Calculated properties

* P21/c monoclinic phase of Hf0.75Zr0.25O2 with Sr dopants at 3.12% of cation sites and charge-neutralizing O vacancies at 1.56% of sites, unstressed, disorder represented by a single Hf23Zr8SrO63 quasirandom cell: HSE06 on r²SCAN+rVV10 geometries (remark: not checked against measurements) calculated bandgap energy (counting any defect levels) 5.3 eV
* hydroxylated α-Al2O3(0001) surface with 15.3 bridging OH groups per nm², Al atom (in CH3AlClO3; bonded to O and Cl, and to 3 O of the surface) of the adsorbed product of the step O-AlMeCl* + O3 → O-AlCl(OOOMe)* (earlier: AlMe2Cl monomer binds at O-H and loses Me as CH4), adsorbate coverage of 0.73 per nm²: r²SCAN ΔSCF on r²SCAN+rVV10 geometries (remark: its lab check passed, but had no case like this; its calibration, in a metal, may not carry over; the product may have lower forms) Al 2p3/2 binding energy (referenced to the vacuum level of the adsorbate-free surface, calibrated to one measured line) 78.44 eV
* wurtzite gallium mononitride (P63mc, no. 186), S–Mn defect pair (S_N–Mn_Ga), defect charge +1, total spin 2, approximate point group Cs: r²SCAN on HSE06 geometries total gallium spin population 0.11 electrons, total manganese spin population 3.66 electrons, total nitrogen spin population 0.14 electrons, total sulfur spin population 0.08 electrons
* neutral Lu atom interacting with a neutral Ta atom in vacuum, different orbitals for different spins, lowest state found: scalar-relativistic Hartree-Fock (remark: unlike r2SCAN's) excess of α over β electrons at an interatomic distance of 2 Å 6, excess of α over β electrons at an interatomic distance of 2.2 Å 6
* monoclinic hafnium(IV) oxide (P21/c, no. 14), Ta–N defect pair (Ta_Hf–N_O), charge +1, spin 1/2, on the O site with 3 Hf at a mean 2.08 Å, about C1 symmetry, nucleus: N with 1 Ta at 2.02 Å and 2 Hf at 2.16 to 2.22 Å, part of the defect and with the most spin: DD-PBE0 on HSE06 geometries (remark: this charge is never the stable one) isotropic hyperfine parameter A_iso of ¹⁴N 18.2 MHz, dipolar hyperfine coupling T of ¹⁴N (A∥ = A_iso + 2T) 36.2 MHz, ¹⁴N nuclear quadrupole coupling constant 6.20 MHz, net unpaired spin inside the atomic Voronoi polyhedron 0.828 electrons
* V_O with 2 N substituting for 2 adjacent O, near the amorphous HfO2/amorphous In2O3 interface, 2.0 angstroms inside the HfO2 (amorphous) from interface 1: HISS (remark: one site in one model; a lower state of another sort isn't counted; a lower structure may be missing; the defect moves or rebonds away from this site; a nearby site is lower; an unsure charge correction; not checked against measurements) passivation reaction energy, atom exchange with N2 and O2 molecules, negative for an exothermic reaction, with the Fermi level at mid-gap of amorphous In2O3 4.97 eV
* grain-boundary diffusion of Hf along the (10-11)[1-210] symmetric tilt boundary of hcp Ru: DFT-r2SCAN (remark: this method missed its lab check) diffusion barrier of the Hf_RuV_Ru pair along [1-210] 2.09 eV, diffusion barrier of the Hf_RuV_Ru pair along [10-1-2] 2.91 eV
* oxygen-vacancy–fluorine complex near the interface of an amorphous HfO2 film on amorphous InGaZn4O7, 0.2 angstroms inside the HfO2 (amorphous) from interface 1: DFT-HSE06 (remark: one site in one model; the defect moves or rebonds away from this site; its depth differs with its charge) intrinsic atomic orbital (IAO) partial charge of F in charge state +1 -0.48 e
* Y/Nb co-substituted Pca2₁ HfO2 (Y on 6.25% of cation sites, Nb on 6.25% of cation sites), epitaxially strained to the (001) plane of the polar phase at +2% biaxial strain, in its own lowest-energy orientation, single Hf28Y2Nb2O64 SQS: DFT-PBEsol (remark: not checked against measurements) energy difference from the polar Pca2_1 film, E − E_film(Pca2_1) -11.2 meV per formula unit
* H adatom on Si-terminated TaSi2(10-12) at an Si precoverage of 11.8 nm⁻², 1.53 nm² surface supercell: RPBE//rev-vdW-DF2 (remark: the same calculation in rev-vdW-DF2 missed its lab check on clean surfaces) ΔE_form, H2(g) reference -0.51 eV, E_ads − E_ads(clean surface), positive if weaker -0.29 eV
* epi-Si0.75Ge0.25 on (001) Si with no strain relaxation, Si atom (bonded to 3 Si at 2.35 to 2.50 Å; 2.0 Å from the defect's centre; 7.6 Å into the Si0.75Ge0.25 from the other interface) at a Si vacancy (charge -1; spin moment 1 μB; 7.6 Å into the Si0.75Ge0.25 from the interface) in a stack: PBEsol ΔSCF on HSE06 geometries (remark: atoms' shifts narrowly missed their lab check; one small model of the interface; includes a move of the unpaired electrons, which photoemission may not show; the frozen core made Si's shifts 12% too large in test molecules) final-state contribution to the Si 2p core-level shift relative to the same atom without the defect -0.46 eV
* reaction Ru(CH3NC(CH3)NCH2)(Me-amd)* → Ru(Me-amd)* + CH3NC(CH3)NCH2* on Al/Ru-terminated RuAl(110), Me-amd: N,N'-dimethylacetamidinate: optB88-vdW//rev-vdW-DF2 (remark: the same calculation in rev-vdW-DF2 missed its lab check; the barrier may be too low, as DFT didn't follow the whole path; the barrier may be far too high, as the path may not begin at the reactant's lowest pose) ETS − EIS, with the adsorbed reactant as initial state 1.66 eV
* initially bare Si(100), with buckled dimers (p(2×2)), after adding 13.5 F per nm², one impact of a neutral 15 eV Ar atom, incident along the normal, aimed at a point 0.1 Å from the middle of the widest gap between the top atoms, on a line that passes 1.44 Å from F 0.5 Å below the top and 0.89 Å from Si 3.5 Å below the top, slab at 0 K, depths below the host's highest atom, negative above it: r²SCAN molecular dynamics (remark: one trajectory, not a mean) PE gain (t = 1.3 fs) -0.02 eV, PE gain (t = 8.9 fs) 0.00 eV, PE gain (t = 16.6 fs) 0.22 eV, PE gain (t = 24.3 fs) 1.18 eV, PE gain (t = 32.6 fs) 2.74 eV, PE gain (t = 41.7 fs) 2.24 eV
* diffusion of the interstitial C along the coincidence interface of Si-terminated NiSi2(111) with Ti-terminated TiN(111), periodic interface cell with 7:12 surface cells, 10.9° between the lattices, TiN strain -2.8% × -2.8%: RPBE (remark: the same calculation in r2SCAN missed its lab check; an idealized interface) ΔEm ([-101]) 0.87 eV, ΔEm ([1-21]) 0.87 eV, minimum migration barrier over directions, relative to the bulk value 0.42 eV, migration barrier in the easiest direction minus the bulk's, plus the segregation energy -1.74 eV
* conversion of S(O)2(OH)(OOH) and Ge(OH)(GeH3)3 to H2SO4 and Ge(OH)(GeH3)2(OGeH3) in an aqueous medium, 1 M undissociated species in pure water, implicit solvent only: DLPNO-CCSD(T)/CBS//B3LYP-D4 plus ωB97M-V/SMD solvation (remark: checked against only a few measurements) G(products) − G(reactants) at 25 °C -388.6 kJ mol⁻¹
* a Si dangling bond (backed by three O) with added O near the interface of SiO2 on Si0.75Ge0.25(001) strained to Si, 3.6 Å into the amorphous SiO2 from interface 2: DFT-r2SCAN (remark: one site in one model; shallow levels aren't counted; a lower structure may be missing; the passivant also bonds to other atoms) charge state stable throughout the band gap of Si0.75Ge0.25 -1 e
* amorphous Ga2O3 network, reaction Ga-O + H2S → Ga-SH + H-O of one molecule with one Ga-O bond, at one 1.79 Å bond picked for a low transition state and for a low product, with the attacked Ga bonded to 4 O, and the leaving O to 2 Ga at an angle of 103° to the bond, with the molecule beside it, before it reacts: r²SCAN+rVV10 (remark: a learned potential made the glass) Ga···O separation of the attacked centre and the leaving atom 1.84 Å, Ga–S distance (attacked atom to the molecule's S) 3.17 Å, distance of the transferred hydrogen atom from the molecule's sulfur atom 1.40 Å, O(leaving)–H(transferred) distance 1.65 Å
* monoclinic zirconium(IV) oxide, vacancy–Ti defect pair (Vac_O–Ti_Zr), charge +1, spin 1/2, on the O site with 3 Zr at a mean 2.09 Å, about C1 symmetry, nucleus: O with 2 Zr at 2.00 to 2.12 Å and 1 Ti at 2.11 Å, 2.11 Å from the atom with the most spin: DFT-HSE06 ¹⁷O A-tensor eigenvalue of smallest magnitude -0.67 MHz, principal component of A(¹⁷O) with the second-largest magnitude 4.43 MHz, ¹⁷O A-tensor eigenvalue of largest magnitude 6.96 MHz, core-polarisation term of the isotropic ¹⁷O HFCC -0.79 MHz
* bare Ir(111) surface, band of the Al-C stretch of CH3 bonded to Al (mixed with the rock of CH3 bonded to Al; one mode per cell) at the reacting site before the step Cl* + AlMe2* → AlMe2Cl (earlier: AlMe2Cl monomer dissociates at its bond to Cl), 1.0 nm² supercell: rev-vdW-DF2 (remark: not checked against measurements) IR intensity per cell with the field normal to the surface 10 km/mol
* amorphous oxide with a metal composition of In:Ga:Zn = 1:3:2, Ga atom (bonded to 4 O; 3.94 Å from the defect) at an O vacancy holding one H (charge +1; as H on metal; the missing O was bonded to 2 In and 1 Ga; nearest metals In at 1.9 Å, In at 2.1 Å, Ga at 2.8 Å, Zn at 3.3 Å and Ga at 3.4 Å): HSE06 on r²SCAN geometries (remark: such values missed their lab check; a learned potential made the glass) ⁷¹Ga QCC (C_Q) 17.4 MHz
* amorphous ZnSnO3, reaction Zn-O + NH3 → Zn-NH2 + H-O of one molecule with one Zn-O bond, at one 2.1 Å bond picked as typical, with the attacked Zn bonded to 6 O, and the leaving O to 3 Zn and 1 Sn at angles of 89°, 107° and 148° to the bond: r²SCAN+rVV10 (remark: a learned potential made the glass; other bonds change too; the energy may include a settling of the glass) zero-point correction ΔE_ZPE for the intact molecule adjacent to the bond before reaction (vs. isolated molecule and pristine glass) 0.19 eV, ZPE(TS) − ZPE(free gas) − ZPE(empty glass) 0.05 eV, ZPE(products) − ZPE(free reactant molecule) − ZPE(empty glass) 0.14 eV
* columbium carbide (NbC) (Fm-3m, no. 225), vacancy-mediated migration of Zn, replacing carbon, with a carbon-site vacancy as its partner: DFT-r2SCAN (remark: not checked against measurements) binding energy of the solute–vacancy pair (positive values mean binding) -0.06 eV
* product complex of the gas-phase reaction Ru(dmpd)2 + SiH(NH2)3 → RuH(dmpd) + Si(NH2)3(CH(C(CH2)(CH3))2), singlet; second reactant: a molecular model of a hydride on nitride; surface modeled: silicon nitride; dmpd: 2,4-dimethylpentadienyl: ωB97X-D3(BJ) Ru–C separation for the bond that undergoes scission in the reaction 2.14 Å, MBO(Ru–C) for the bond broken during the reaction 1.34, Si–H separation for the bond that undergoes scission in the reaction 2.71 Å, MBO(Si–H) for the bond broken during the reaction 0.05, Ru-H bond distance (bond that forms during the reaction) 1.60 Å, Mayer bond order of the new Ru–H bond made by the reaction 0.79
* interstitial oxygen in the Σ5 (310)[001] symmetrical tilt grain boundary of face-centred cubic Cu, 1 O/(0.20 nm² GB), tension ⊥ GB, T = 0 K, fixed lateral cell, 40-site bicrystal, min. width 3.6 Å, GB–GB distance 12 Å, ε vs. clean bicrystal length, tension > 0: DFT-PBEsol tensile stress at 0% strain -7.1 GPa, tensile stress at 3% strain -0.7 GPa, tensile stress at 6% strain 4.7 GPa, tensile stress at 9% strain 8.8 GPa, tensile stress at 12% strain 11.3 GPa, tensile stress at 15% strain 13.3 GPa